Relaxed structures from a DFT study of interstitial Ga near the interface of amorphous SiO2 on amorphous InGaZnO4 (model 2)

They can include metastable forms and reference structures, such as a clean host or a free molecule. Learned potentials proposed many of the starting structures, and made any amorphous part.

A periodic cell (Ga21In20O150Si35Zn20, charge +3), relaxed in r2SCAN:
246
Lattice="11 0 0 0 11 0 0 0 26.7144" pbc="T T T"
In 0.127 9.06 0.043
Zn 8.947 1.049 0.196
O 6.946 1.496 0.152
In 8.891 6.286 0.184
O 3.479 9.007 0.159
O 6.775 4.089 0.462
Zn 10.559 3.436 0.635
O 6.949 7.068 0.83
O 6.856 9.645 1.027
O 9.774 10.475 0.989
O 4.554 6.211 1.106
Ga 2.566 10.548 1.137
Zn 2.824 7.436 1.154
O 9.953 7.713 1.331
Zn 6.104 0.448 1.552
Zn 2.199 2.65 1.646
O 9.342 2.342 1.713
O 4.25 0.035 1.816
O 1.455 9.178 1.822
O 0.8 4.164 2.039
O 8.989 5.26 2.012
O 1.598 0.907 2.116
Zn 0.048 6.291 2.279
In 8.634 9.226 2.333
Zn 10.528 0.768 2.44
In 7.794 3.467 2.545
O 3.59 3.422 2.636
In 5.818 6.825 2.731
O 1.894 6.763 2.762
O 6.505 1.894 3.175
In 2.932 5.121 3.508
O 7.645 7.667 3.505
Ga 4.542 10.285 3.502
O 8.93 10.875 3.536
O 6.747 5.112 3.618
Ga 1.693 8.561 3.598
O 3.595 8.744 3.661
Ga 8.611 5.931 3.789
O 6.361 10.223 3.755
Zn 4.687 2.403 3.865
In 10.994 3.645 3.899
O 0.134 1.655 4.212
O 10.339 6.489 4.208
Zn 1.875 0.82 4.258
O 4.485 6.374 4.304
O 9.027 4.029 4.354
O 3.83 0.676 4.483
Ga 7.308 0.713 4.492
O 0.949 10.002 4.58
O 1.529 4.609 5.105
Zn 10.048 0.112 5.162
Zn 6.916 8.728 5.176
O 4.339 3.833 5.251
Ga 5.72 5.165 5.322
O 1.8 7.735 5.423
Ga 3.717 7.797 5.469
O 8.617 1.41 5.641
O 5.052 9.062 5.941
O 6.616 6.759 6.079
O 8.39 9.594 6.069
O 6.172 1.006 6.201
Ga 2.728 3.597 6.211
In 0.24 6.346 6.163
O 2.343 1.792 6.284
O 6.913 4.206 6.42
Ga 1.083 9.511 6.434
In 4.283 0.127 6.528
In 9.018 3.303 6.457
O 10.986 0.001 6.894
O 9.455 5.375 6.88
O 3.986 6.646 6.942
O 2.718 9.819 7.2
Zn 7.928 0.409 7.319
Ga 7.69 5.825 7.301
Ga 0.854 1.515 7.435
Zn 6.229 2.638 7.396
O 10.927 3.11 7.398
O 10.889 8.312 7.377
Zn 5.553 7.754 7.495
Ga 9.06 8.842 7.593
O 2.879 4.133 7.928
O 8.088 2.287 8.145
O 1.069 6.06 8.156
O 8.196 7.397 8.319
Ga 2.997 6.011 8.36
O 4.416 0.633 8.578
O 8.389 10.133 8.768
Zn 3.358 2.493 8.902
Zn 0.214 4.415 8.87
O 7.221 5.22 9.032
O 5.417 8.762 9.031
O 1.671 1.447 9.073
O 5.412 3.05 9.059
Ga 0.672 7.83 9.22
In 3.527 9.723 9.171
O 2.578 7.729 9.472
O 4.24 5.814 9.765
Ga 8.726 6.162 9.807
Ga 8.621 2.688 9.863
Ga 5.687 4.659 9.929
O 0.526 9.593 9.993
O 9.996 1.492 10.116
Zn 9.815 10.554 10.066
O 9.51 4.377 10.15
O 10.32 7.091 10.184
In 6.985 8.912 10.363
In 5.258 1.333 10.495
Ga 0.716 1.952 10.543
O 1.041 3.811 10.768
O 3.652 2.612 10.865
O 7.368 2.128 11.118
Ga 3.751 7.066 11.14
O 3.492 10.595 11.052
O 7.888 7.09 11.173
O 6.083 10.616 11.325
O 8.709 9.72 11.527
Ga 2.729 3.911 11.671
O 5.934 4.737 11.745
In 1.569 10.101 11.741
O 5.343 7.882 11.859
Zn 10.551 4.635 11.954
O 0.917 1.092 12.123
O 3.03 5.668 12.218
O 2.724 8.25 12.227
In 9.66 7.936 12.259
In 7.595 0.36 12.511
Zn 6.947 3.381 12.684
O 10.81 6.298 12.795
In 6.714 6.396 12.801
In 4.387 9.641 12.789
Zn 1.492 7.031 13.161
O 0.314 9.054 13.277
O 2.54 3.428 13.429
O 6.167 1.851 13.491
O 8.103 4.737 13.52
O 10.343 3.459 13.623
O 8.184 7.583 13.835
O 2.455 10.453 13.792
O 9.005 0.75 13.853
In 0.938 2.086 13.935
O 5.665 10.484 14.169
In 3.472 5.049 14.285
O 5.277 6.21 14.4
Si 1.137 9.839 14.481
Si 9.177 4.104 14.594
Si 5.627 0.996 14.774
O 0.176 0.065 14.992
O 2.175 6.493 15.055
Si 9.527 0.007 15.16
O 4.153 1.495 15.237
O 8.95 9.524 15.332
Si 8.172 8.121 15.366
O 8.29 3.051 15.452
O 4.024 8.228 15.6
Si 5.299 7.227 15.705
O 1.422 8.893 15.747
O 1.661 2.46 15.764
O 9.855 5.037 15.752
O 6.602 8.137 15.789
Si 2.518 7.753 16.043
O 6.608 1.17 16.066
Si 3.187 2.383 16.164
O 3.917 3.95 16.162
O 9.204 0.822 16.509
Si 7.989 1.886 16.529
O 8.886 7.264 16.515
O 5.089 6.209 16.948
Si 9.397 5.852 17.082
Si 4.649 4.74 17.445
O 2.539 7.493 17.622
O 3.205 1.922 17.699
O 8.224 5.099 17.907
O 7.973 2.459 18.042
O 5.905 3.913 17.96
O 10.559 6.156 18.167
O 0.78 0.739 18.402
Si 7.409 3.875 18.562
O 3.589 4.839 18.635
Si 2.039 1.739 18.796
Si 2.558 7.905 19.185
O 9.88 9.733 19.243
O 1.393 3.151 19.253
O 2.96 9.446 19.442
Si 10.863 0.02 19.541
Si 10.851 6.521 19.72
O 1.12 7.509 19.787
O 2.886 1.061 20.01
O 3.629 7.041 20.016
Si 3.755 5.448 20.133
O 7.412 3.971 20.191
O 9.903 1.106 20.302
O 0.101 5.116 20.519
O 9.689 7.389 20.472
Si 2.539 10.574 20.531
Si 1.244 3.964 20.639
Si 9.292 8.955 20.579
O 5.214 5.23 20.723
O 0.94 10.498 20.652
O 2.629 4.722 21.03
O 7.699 8.985 20.961
Si 6.409 4.416 21.382
Si 9.345 0.574 21.729
O 7.72 0.507 21.828
O 0.961 2.844 21.78
O 9.784 9.964 21.825
O 3.179 10.393 21.987
O 5.778 3.133 22.143
Si 7.242 9.977 22.183
O 5.662 9.774 22.329
O 7.05 5.387 22.516
O 9.945 1.517 22.896
Si 4.404 10.516 22.994
Si 0.372 2.241 23.136
O 4.87 1.006 23.389
Si 5.216 2.555 23.514
O 8.611 7.341 23.545
O 9.302 4.936 23.697
Si 7.977 5.866 23.717
O 7.87 9.764 23.702
O 1.264 1.183 24.01
O 3.823 3.262 24.05
O 0.336 3.472 24.186
O 0.828 6.006 24.258
Si 8.886 8.708 24.376
O 3.951 9.834 24.387
Si 10.677 4.879 24.513
O 6.349 2.854 24.678
O 3.243 7.29 24.81
O 10.376 9.046 24.814
O 7.261 5.801 25.23
Si 2.013 6.34 25.322
Si 3.998 8.616 25.402
Si 1.088 1.216 25.626
Si 3.304 3.422 25.566
O 5.586 8.21 25.632
O 2.729 4.917 25.791
O 8.217 8.365 25.877
O 10.253 4.928 26.108
O 10.665 1.765 26.177
O 2.191 2.373 26.193
Si 6.194 2.816 26.289
O 1.518 10.789 26.269
O 4.58 3.045 26.53
Ga 5.924 5.698 26.648
O 1.339 7.086 26.59
Si 6.801 8.487 26.642

A periodic cell (Ga21In20O150Si35Zn20, charge +2, net moment 1 μB), relaxed in r2SCAN:
246
Lattice="11 0 0 0 11 0 0 0 26.7144" pbc="T T T"
O 3.307 9.103 0.069
Zn 9.008 1.193 0.278
O 7 1.547 0.27
In 8.652 5.926 0.286
O 7.278 4.123 0.398
O 6.716 6.881 0.555
Zn 10.799 3.434 0.884
O 6.755 9.555 0.937
O 9.707 10.523 0.975
Ga 2.471 10.564 1.09
Zn 2.579 7.594 1.233
O 9.638 7.732 1.182
Zn 6.034 0.436 1.505
O 4.005 6.323 1.568
O 4.191 0.012 1.788
O 1.338 9.206 1.795
O 9.47 2.374 1.876
Zn 2.438 2.506 1.86
O 1.577 0.864 2.165
O 1.084 4.026 2.224
O 9.087 5.314 2.232
In 8.471 9.243 2.275
Zn 10.532 0.714 2.511
Zn 10.662 6.615 2.464
In 7.862 3.453 2.622
In 5.7 6.674 2.628
O 3.737 3.425 2.823
O 1.492 6.852 2.882
O 6.545 1.904 3.223
In 2.825 5.241 3.153
O 7.446 7.638 3.397
Ga 4.482 10.244 3.472
O 8.909 10.812 3.546
O 6.719 5.058 3.644
Ga 1.587 8.605 3.641
O 3.484 8.727 3.667
O 6.319 10.226 3.669
Zn 4.784 2.394 4.049
In 0.05 3.616 3.984
Ga 8.46 5.956 3.96
O 0.118 1.619 4.28
Zn 1.869 0.824 4.362
O 4.4 6.258 4.365
O 10.043 6.783 4.438
O 3.823 0.635 4.494
Ga 7.313 0.672 4.476
O 9.093 4.07 4.465
O 0.879 10.018 4.624
O 1.554 4.682 5.106
Zn 6.867 8.693 5.096
Zn 10.023 0.077 5.198
Ga 5.663 5.147 5.357
Ga 3.677 7.711 5.442
O 1.763 7.775 5.52
O 8.603 1.384 5.644
O 4.508 3.648 5.574
O 5.01 9.017 5.891
O 6.649 6.744 6.049
O 8.302 9.579 6.059
O 6.16 0.975 6.177
Ga 2.731 3.639 6.184
In 0.205 6.363 6.187
O 2.31 1.821 6.265
O 6.972 4.234 6.415
In 4.292 0.073 6.518
In 9.008 3.276 6.496
Ga 1.064 9.488 6.477
O 10.966 10.981 6.941
O 4.001 6.633 6.977
O 9.493 5.346 7.057
O 2.691 9.861 7.235
Zn 7.861 0.412 7.314
Zn 6.139 2.683 7.297
Ga 7.696 5.817 7.313
Ga 0.857 1.499 7.435
O 10.9 3.069 7.429
O 10.84 8.319 7.421
Zn 5.561 7.764 7.455
Ga 9.012 8.842 7.57
O 2.786 4.131 7.937
O 8.023 2.274 8.146
O 1.063 6.096 8.184
O 8.148 7.415 8.338
Ga 2.983 5.995 8.365
O 4.423 0.63 8.561
Zn 0.18 4.437 8.822
O 8.361 10.138 8.758
Zn 3.341 2.505 8.883
O 5.386 3.064 9.013
O 7.202 5.22 9.047
O 5.414 8.77 8.998
O 1.673 1.43 9.079
Ga 0.657 7.822 9.227
In 3.528 9.724 9.17
O 2.578 7.739 9.501
Ga 8.608 2.688 9.836
O 4.208 5.787 9.781
Ga 8.717 6.15 9.8
Ga 5.666 4.648 9.921
O 0.507 9.579 10.008
Zn 9.811 10.555 10.025
O 9.979 1.492 10.123
O 9.499 4.368 10.155
O 10.308 7.076 10.2
In 6.995 8.906 10.314
In 5.269 1.338 10.443
Ga 0.704 1.963 10.529
O 1.045 3.813 10.766
O 3.669 2.621 10.853
O 3.485 10.603 11.043
O 7.356 2.129 11.098
Ga 3.725 7.076 11.124
O 7.881 7.088 11.166
O 6.081 10.61 11.291
O 8.712 9.711 11.501
Ga 2.737 3.915 11.655
O 5.92 4.728 11.745
In 1.565 10.109 11.731
O 5.33 7.874 11.835
Zn 10.564 4.642 11.929
O 0.918 1.097 12.108
O 3.009 5.68 12.215
In 9.659 7.931 12.237
O 2.72 8.261 12.238
In 7.601 0.359 12.458
Zn 6.949 3.378 12.668
O 10.802 6.293 12.806
In 6.705 6.394 12.776
In 4.391 9.642 12.753
Zn 1.478 7.048 13.16
O 0.329 9.046 13.284
O 2.575 3.432 13.422
O 6.193 1.837 13.472
O 8.107 4.711 13.529
O 10.361 3.43 13.584
O 8.98 0.654 13.848
O 8.186 7.557 13.819
O 2.467 10.475 13.782
In 0.978 2.082 13.919
O 5.622 10.483 14.158
In 3.474 5.082 14.262
O 5.293 6.226 14.401
Si 1.161 9.844 14.472
Si 9.206 4.068 14.568
Si 5.631 0.993 14.749
O 0.196 0.07 14.968
O 2.182 6.517 15.059
Si 9.555 10.931 15.138
O 4.19 1.565 15.237
O 9.065 9.419 15.348
O 8.36 2.99 15.435
Si 8.189 8.073 15.355
O 4.037 8.262 15.562
O 9.91 4.997 15.718
Si 5.314 7.269 15.683
O 1.681 2.48 15.755
O 6.615 8.185 15.759
O 1.447 8.919 15.757
O 6.633 1.117 16.027
Si 2.545 7.777 16.035
Si 3.209 2.444 16.154
O 3.89 4.032 16.171
O 9.22 0.728 16.491
Si 8.024 1.808 16.481
O 8.8 7.148 16.511
O 5.093 6.282 16.952
Si 9.482 5.803 17.061
Si 4.755 4.771 17.401
O 6.095 3.945 17.615
O 2.614 7.521 17.616
O 3.248 2.012 17.698
O 8.011 2.348 18.001
O 8.453 4.979 18.001
O 10.69 6.23 18.057
O 0.826 0.837 18.33
Si 7.473 3.788 18.455
Si 2.077 1.818 18.787
O 3.915 4.76 18.759
O 9.878 9.817 19.099
Si 2.655 7.933 19.18
O 1.456 3.22 19.303
Si 10.896 0.07 19.426
O 3.084 9.466 19.463
Si 10.923 6.609 19.623
O 1.195 7.588 19.76
O 2.909 1.099 19.982
O 7.245 3.789 20.048
O 3.728 7.048 19.987
O 9.977 1.163 20.222
Si 3.933 5.476 20.218
O 9.697 7.459 20.285
Si 9.27 9.012 20.417
O 0.181 5.235 20.46
O 0.963 10.479 20.509
Si 2.561 10.611 20.492
Si 1.307 4.082 20.663
O 7.669 9.075 20.778
O 2.727 4.784 21.045
O 5.353 5.363 20.964
Si 6.556 4.374 21.375
O 7.755 0.577 21.649
Si 9.383 0.579 21.612
O 9.784 9.967 21.681
O 0.922 3.069 21.866
Si 7.212 10.071 22.007
O 3.117 10.514 21.993
O 5.618 9.941 22.139
O 7.716 5.139 22.224
O 5.87 3.207 22.259
O 10.01 1.408 22.828
Si 4.399 10.623 22.935
Si 0.206 2.434 23.147
O 8.536 7.483 23.189
O 4.868 1.088 23.419
Si 7.839 6.065 23.532
O 7.803 9.858 23.534
Si 5.307 2.616 23.627
O 10.515 3.621 23.992
O 1.264 1.652 24.106
O 3.962 3.365 24.219
Si 8.765 8.746 24.212
O 0.733 5.902 24.342
O 6.44 6.056 24.303
O 3.968 9.851 24.289
O 8.931 5.537 24.676
O 10.23 9.079 24.74
O 6.472 2.828 24.762
Si 10.475 4.975 24.805
O 3.097 7.322 24.766
Si 3.82 8.681 25.34
Si 1.912 6.349 25.377
O 5.37 8.159 25.645
O 7.993 8.304 25.618
Si 1.153 1.403 25.704
Si 3.459 3.532 25.744
Ga 5.44 6.072 25.808
O 2.685 4.964 25.879
O 1.461 10.899 26.206
O 10.748 1.942 26.282
O 2.381 2.409 26.334
Si 6.401 2.957 26.38
O 10.451 4.902 26.429
O 1.222 7.191 26.563
Si 6.711 8.402 26.553
O 4.787 3.251 26.685
In 10.946 9.073 26.696

A periodic cell (Ga21In20O150Si35Zn20, charge +3), relaxed in r2SCAN:
246
Lattice="11 0 0 0 11 0 0 0 26.7144" pbc="T T T"
In 10.858 9.014 0.058
O 3.263 9.137 0.056
Zn 9.047 1.196 0.289
O 7.028 1.454 0.261
In 8.583 5.875 0.342
O 7.422 4.008 0.406
O 6.692 6.795 0.676
O 6.651 9.468 0.916
Zn 10.769 3.464 0.952
O 9.664 10.5 0.973
Ga 2.43 10.641 1.097
O 9.59 7.704 1.21
Zn 2.583 7.645 1.304
Zn 6.031 0.403 1.543
O 3.923 6.316 1.601
O 1.303 9.232 1.738
O 4.154 0.029 1.783
O 9.469 2.353 1.901
Zn 2.39 2.526 2.025
O 1.514 0.901 2.169
O 1.05 4.056 2.287
O 9.072 5.296 2.282
In 8.376 9.238 2.294
Zn 10.598 6.604 2.535
Zn 10.489 0.715 2.572
In 5.667 6.617 2.618
In 7.871 3.432 2.679
O 3.746 3.478 2.821
O 1.43 6.892 2.884
O 6.523 1.912 3.235
In 2.783 5.278 3.203
O 7.406 7.632 3.428
Ga 4.444 10.25 3.473
O 8.88 10.807 3.546
O 3.429 8.741 3.637
O 6.294 10.254 3.601
O 6.692 5.042 3.669
Ga 1.538 8.618 3.662
Ga 8.411 5.954 4.01
Zn 4.769 2.415 4.058
In 0.032 3.627 4.064
O 0.095 1.626 4.322
Zn 1.837 0.833 4.45
O 4.379 6.274 4.377
O 3.796 0.647 4.494
Ga 7.279 0.676 4.493
O 9.064 4.063 4.503
O 9.999 6.78 4.483
O 0.836 10.029 4.627
O 1.551 4.702 5.128
Zn 6.852 8.676 5.11
Zn 9.972 0.05 5.232
Ga 5.633 5.154 5.384
Ga 3.652 7.724 5.449
O 1.738 7.787 5.522
O 4.479 3.655 5.584
O 8.579 1.385 5.654
O 4.992 9.03 5.851
O 6.632 6.743 6.061
O 8.292 9.577 6.051
O 6.141 0.973 6.173
Ga 2.716 3.649 6.217
In 0.171 6.38 6.229
O 2.293 1.828 6.284
O 6.942 4.235 6.435
In 4.274 0.083 6.527
In 8.983 3.275 6.531
Ga 1.045 9.491 6.495
O 3.984 6.644 6.977
O 10.957 10.986 6.951
O 9.466 5.347 7.074
O 2.684 9.854 7.228
Zn 7.838 0.419 7.335
Zn 6.12 2.683 7.319
Ga 7.672 5.816 7.337
O 10.897 3.086 7.424
O 10.819 8.324 7.428
Ga 0.835 1.506 7.46
Zn 5.542 7.772 7.459
Ga 8.987 8.842 7.579
O 2.772 4.143 7.964
O 8.003 2.273 8.162
O 1.05 6.104 8.197
O 8.123 7.418 8.348
Ga 2.974 6.012 8.381
O 4.41 0.64 8.562
Zn 0.188 4.434 8.846
O 8.351 10.145 8.758
Zn 3.331 2.511 8.905
O 5.37 3.067 9.03
O 5.408 8.797 8.985
O 1.665 1.435 9.091
O 7.197 5.212 9.067
Ga 0.649 7.83 9.245
In 3.515 9.734 9.177
O 2.571 7.746 9.499
O 4.215 5.807 9.781
Ga 8.712 6.149 9.812
Ga 8.603 2.692 9.852
Ga 5.657 4.65 9.94
O 0.506 9.59 10.008
Zn 9.802 10.556 10.031
O 9.979 1.495 10.112
O 9.499 4.37 10.16
O 10.295 7.087 10.203
In 6.976 8.899 10.328
In 5.257 1.338 10.461
Ga 0.697 1.964 10.546
O 1.042 3.816 10.77
O 3.659 2.619 10.871
O 3.482 10.612 11.048
O 7.35 2.131 11.103
Ga 3.726 7.08 11.133
O 7.873 7.087 11.173
O 6.075 10.611 11.295
O 8.705 9.711 11.5
Ga 2.73 3.917 11.67
In 1.561 10.115 11.737
O 5.905 4.728 11.762
O 5.331 7.882 11.835
Zn 10.563 4.647 11.934
O 0.913 1.099 12.121
O 3.007 5.683 12.218
In 9.652 7.936 12.245
O 2.719 8.266 12.236
In 7.598 0.357 12.463
Zn 6.95 3.381 12.673
O 10.799 6.3 12.805
In 6.702 6.394 12.785
In 4.387 9.648 12.762
Zn 1.474 7.055 13.161
O 0.331 9.049 13.288
O 2.569 3.441 13.437
O 6.199 1.837 13.469
O 8.114 4.714 13.523
O 10.367 3.427 13.574
O 8.982 0.662 13.848
O 8.176 7.564 13.821
O 2.473 10.474 13.786
In 0.979 2.085 13.935
O 5.632 10.484 14.158
In 3.476 5.092 14.265
O 5.294 6.235 14.411
Si 1.164 9.848 14.476
Si 9.219 4.074 14.557
Si 5.641 0.995 14.747
O 0.201 0.077 14.966
O 2.182 6.526 15.057
Si 9.56 10.935 15.133
O 4.2 1.573 15.226
O 9.069 9.424 15.342
O 8.385 3.001 15.44
Si 8.187 8.083 15.355
O 4.035 8.28 15.555
O 9.94 5.017 15.685
Si 5.311 7.286 15.687
O 1.691 2.475 15.773
O 6.617 8.195 15.772
O 1.444 8.927 15.765
O 6.644 1.125 16.023
Si 2.546 7.786 16.029
Si 3.224 2.446 16.151
O 3.892 4.04 16.177
O 9.231 0.727 16.491
Si 8.038 1.809 16.472
O 8.806 7.155 16.505
Si 9.527 5.824 17.028
O 5.067 6.308 16.961
Si 4.79 4.777 17.379
O 6.165 3.993 17.506
O 2.623 7.522 17.611
O 3.29 2 17.693
O 8.025 2.352 17.994
O 8.536 4.981 17.992
O 10.744 6.273 18.01
O 0.869 0.824 18.327
Si 7.512 3.814 18.39
Si 2.119 1.808 18.775
O 4.024 4.708 18.785
O 9.921 9.809 19.086
Si 2.691 7.924 19.171
O 1.494 3.211 19.284
Si 10.935 0.062 19.417
O 3.127 9.454 19.468
Si 10.958 6.616 19.582
O 1.238 7.579 19.774
O 2.943 1.095 19.983
O 7.223 3.85 19.974
O 3.772 7.03 19.964
O 10.011 1.147 20.22
Si 3.96 5.46 20.218
O 9.731 7.448 20.266
O 0.187 5.231 20.406
Si 9.31 8.999 20.394
O 0.999 10.472 20.511
Si 2.595 10.604 20.48
Si 1.311 4.088 20.625
O 7.711 9.052 20.766
O 2.725 4.796 21.029
O 5.33 5.344 21.069
Si 6.574 4.354 21.334
Si 9.422 0.552 21.606
O 7.792 0.551 21.657
O 9.816 9.94 21.673
O 0.891 3.108 21.843
Si 7.27 10.038 22.003
O 3.166 10.501 21.986
O 5.672 9.877 22.121
O 5.984 3.128 22.202
O 7.731 5.087 22.218
O 10.055 1.367 22.829
Si 4.474 10.619 22.88
Si 0.189 2.464 23.119
O 8.353 7.446 23.202
O 4.978 1.055 23.381
Si 7.779 5.985 23.535
Si 5.468 2.558 23.586
O 7.84 9.848 23.551
O 10.416 3.621 23.952
O 1.293 1.776 24.092
O 4.126 3.343 24.168
O 6.313 5.814 24.267
Si 8.684 8.667 24.258
O 4.071 9.895 24.281
O 0.844 5.712 24.383
O 3.165 7.377 24.628
O 6.609 2.763 24.74
O 8.898 5.537 24.678
Si 10.435 4.931 24.829
O 10.171 8.879 24.806
Ga 4.808 6.258 25.023
Si 1.967 6.375 25.317
Si 3.817 8.802 25.355
O 3.283 5.21 25.645
O 7.861 8.186 25.611
Si 1.202 1.557 25.691
Si 3.646 3.51 25.694
O 5.265 8.005 25.671
O 1.637 0.09 26.164
O 10.78 2.01 26.295
O 2.356 2.713 26.262
Si 6.53 2.89 26.365
O 10.43 4.918 26.445
O 1.331 7.159 26.522
Si 6.64 8.231 26.629
O 4.921 3.245 26.651

A periodic cell (Ga21In20O150Si35Zn20, charge +1), relaxed in r2SCAN:
246
Lattice="11 0 0 0 11 0 0 0 26.7144" pbc="T T T"
O 3.453 9.107 0.136
In 0.07 9.224 0.092
Zn 8.968 1.198 0.206
O 6.948 1.462 0.274
In 9.512 6.258 0.363
O 6.936 4.003 0.482
O 6.385 6.985 0.589
Zn 10.907 3.354 0.665
O 9.702 10.607 1.022
O 6.708 9.541 1.074
Ga 2.598 10.58 1.117
Zn 2.601 7.576 1.212
O 9.94 7.971 1.52
Zn 6.103 0.382 1.6
O 3.89 6.267 1.701
Zn 2.483 2.526 1.834
O 9.49 2.472 1.757
O 1.496 9.231 1.842
O 4.239 0.085 1.879
O 1.624 0.887 2.146
O 1.113 4.011 2.107
In 8.451 9.303 2.311
O 9.301 5.383 2.351
Zn 10.541 0.778 2.469
In 7.882 3.508 2.582
In 5.653 6.704 2.602
O 3.718 3.395 2.918
Zn 10.684 6.795 2.897
O 1.529 6.895 3.02
In 2.815 5.229 3.197
O 6.607 1.937 3.259
O 7.441 7.649 3.413
Ga 4.528 10.269 3.533
O 6.729 5.071 3.608
O 8.929 10.864 3.581
Ga 1.697 8.662 3.668
O 3.577 8.734 3.745
O 6.358 10.26 3.744
In 10.987 3.668 3.81
Ga 8.42 5.984 3.992
Zn 4.834 2.388 4.081
O 0.124 1.674 4.215
Zn 1.892 0.884 4.338
O 4.43 6.254 4.425
Ga 7.366 0.707 4.514
O 9.083 4.074 4.502
O 3.849 0.646 4.553
O 0.95 10.049 4.649
O 9.912 6.855 4.701
O 1.505 4.67 5.093
Zn 6.9 8.689 5.114
Zn 10.095 0.127 5.18
Ga 5.689 5.141 5.356
Ga 3.72 7.703 5.495
O 4.53 3.643 5.615
O 1.8 7.792 5.603
O 8.654 1.383 5.699
O 5.055 9.012 5.961
O 6.698 6.734 6.057
O 8.299 9.597 6.101
O 6.192 0.994 6.208
Ga 2.722 3.637 6.154
O 2.289 1.831 6.253
In 0.239 6.348 6.261
O 7.003 4.235 6.419
In 4.342 0.055 6.548
In 9.048 3.274 6.512
Ga 1.098 9.486 6.498
O 10.982 10.973 6.947
O 4.041 6.64 7.037
O 9.533 5.311 7.2
Zn 7.889 0.411 7.335
Zn 6.151 2.698 7.304
Ga 7.723 5.803 7.329
O 2.709 9.894 7.276
Ga 0.876 1.488 7.447
O 10.899 3.037 7.502
Zn 5.621 7.753 7.489
O 10.866 8.324 7.472
Ga 9.037 8.844 7.581
O 2.797 4.122 7.914
O 8.025 2.283 8.169
O 1.086 6.089 8.242
Ga 2.998 5.967 8.378
O 8.156 7.422 8.351
O 4.447 0.627 8.588
Zn 0.117 4.455 8.832
O 8.378 10.132 8.79
Zn 3.352 2.506 8.872
O 5.393 3.064 9.025
O 5.425 8.757 9.035
O 1.694 1.407 9.092
O 7.183 5.244 9.065
In 3.547 9.723 9.192
Ga 0.668 7.826 9.26
O 2.589 7.752 9.538
O 4.183 5.758 9.815
Ga 8.712 6.16 9.81
Ga 8.605 2.69 9.852
Ga 5.66 4.644 9.934
O 0.509 9.579 10.042
Zn 9.825 10.557 10.047
O 9.972 1.493 10.155
O 9.471 4.375 10.197
O 10.312 7.073 10.225
In 7.024 8.924 10.313
In 5.27 1.34 10.46
Ga 0.706 1.96 10.518
O 1.025 3.808 10.775
O 3.664 2.623 10.851
O 7.352 2.134 11.116
Ga 3.707 7.077 11.132
O 3.494 10.602 11.069
O 7.875 7.099 11.178
O 6.091 10.609 11.308
O 8.722 9.716 11.527
Ga 2.721 3.914 11.643
O 5.902 4.721 11.761
In 1.572 10.105 11.753
Zn 10.546 4.645 11.938
O 5.312 7.86 11.852
O 0.911 1.089 12.101
O 2.977 5.678 12.216
In 9.651 7.927 12.255
O 2.712 8.258 12.265
In 7.62 0.369 12.457
Zn 6.929 3.374 12.684
O 10.78 6.285 12.835
In 6.686 6.396 12.776
In 4.398 9.629 12.759
Zn 1.462 7.037 13.158
O 0.313 9.04 13.299
O 2.55 3.417 13.407
O 6.184 1.813 13.472
O 8.076 4.722 13.538
O 10.331 3.446 13.599
O 9.01 0.693 13.835
O 8.162 7.553 13.829
O 2.453 10.463 13.802
In 0.933 2.082 13.894
In 3.457 5.061 14.245
O 5.618 10.452 14.18
O 5.266 6.211 14.398
Si 1.147 9.83 14.489
Si 9.169 4.076 14.579
Si 5.612 0.97 14.745
O 0.182 0.05 14.995
O 2.158 6.488 15.041
Si 9.54 10.947 15.133
O 4.153 1.53 15.188
O 8.991 9.455 15.32
O 8.304 2.986 15.412
Si 8.165 8.081 15.358
O 4.015 8.214 15.626
O 1.632 2.461 15.726
Si 5.295 7.221 15.704
O 9.85 4.987 15.755
O 6.595 8.138 15.787
O 1.432 8.892 15.765
O 6.596 1.118 16.035
Si 2.508 7.729 16.041
Si 3.163 2.394 16.108
O 3.858 3.974 16.131
O 9.191 0.741 16.484
Si 7.991 1.814 16.474
O 8.846 7.202 16.51
O 5.103 6.198 16.947
Si 9.388 5.804 17.083
Si 4.669 4.711 17.393
O 3.183 1.899 17.63
O 2.514 7.409 17.609
O 5.941 3.825 17.738
O 8.232 5.029 17.909
O 7.997 2.373 17.984
O 10.541 6.139 18.167
O 0.726 0.748 18.343
Si 7.389 3.775 18.465
Si 2.003 1.734 18.719
O 3.706 4.769 18.659
O 1.404 3.173 19.159
Si 2.556 7.858 19.164
O 9.827 9.722 19.216
O 2.957 9.407 19.362
Si 10.825 0.007 19.49
Si 10.842 6.505 19.724
O 1.122 7.48 19.782
O 2.859 1.04 19.911
O 3.64 7.005 19.986
O 7.283 3.771 20.065
Si 3.814 5.418 20.146
O 9.887 1.1 20.26
Si 2.529 10.553 20.437
O 0.117 5.091 20.504
O 9.686 7.392 20.461
Si 1.267 3.935 20.583
Si 9.267 8.957 20.583
O 0.931 10.458 20.554
O 5.261 5.255 20.784
O 2.653 4.683 20.992
O 7.678 8.996 20.987
Si 6.524 4.433 21.325
O 1.006 2.74 21.648
Si 9.344 0.576 21.703
O 7.722 0.518 21.808
O 9.8 9.976 21.788
O 3.19 10.391 21.871
O 7.557 5.433 22.042
Si 7.223 10.002 22.214
O 5.941 3.299 22.311
O 5.639 9.84 22.388
O 9.978 1.526 22.842
Si 4.341 10.609 22.956
Si 0.427 2.222 23.052
O 4.776 1.138 23.219
Si 8.073 5.887 23.496
O 8.652 7.395 23.513
Si 5.25 2.624 23.577
O 7.887 9.807 23.695
O 9.377 4.992 23.877
O 1.298 1.181 23.962
O 0.448 3.513 23.996
O 3.905 3.38 24.138
O 0.912 6.059 24.202
O 3.734 10.011 24.326
Si 10.834 4.878 24.525
O 6.856 5.649 24.54
Si 8.803 8.711 24.455
O 6.35 2.675 24.791
O 3.187 7.428 24.816
O 10.285 9.086 24.907
Si 2.013 6.432 25.345
Si 3.926 8.784 25.345
O 5.538 8.606 25.415
Si 1.13 1.276 25.582
Si 3.35 3.537 25.646
O 2.747 5.022 25.845
O 8.059 8.409 25.896
O 10.686 1.803 26.099
O 2.216 2.434 26.151
O 10.761 4.801 26.152
Ga 7.279 5.623 26.287
O 1.509 10.859 26.274
Si 6.185 2.783 26.395
O 4.583 3.067 26.647
O 1.221 7.197 26.556
Si 6.606 8.454 26.589
